MACE-MPA-0 (machine-learned potential) run on Ga3RuTb in Pm-3m, no. 221, neutral Tb-on-Ru antisite defect, 30-atom simulation cell, with respect to the elemental phases finished: defect formation enthalpy ΔHf = 2.54 eV
DFT (PBEsol) run on Hf2AgS4 in Fd-3m finished: formation energy = -1.30 eV per atom
DFT (PBEsol) run on GaLa2Sb4 in P-4m2, no. 115, neutral vacancy on the La sublattice, supercell size: 28 atoms finished: D(E) averaged from about 0.4 eV below to about 0.4 eV above EF = 0.322 states/eV per atom
HSE06 hybrid DFT run on In4HgSeTe2 in P2/m, neutral Se vacancy, 32-atom cell finished: D(E) averaged from about 0.4 eV below to about 0.4 eV above EF = 0.304 states/eV per atom